{"compound": "P_Si at the a-Ti0.50Si0.50/Si contact (plane 5, site 1, 4 Si neighbours, sample 17)", "method": "r²SCAN (our DFT code, on VASP's structure)", "E_seg relative to the bulk [eV]": -0.33, "electron SBH shift [eV]": -0.926}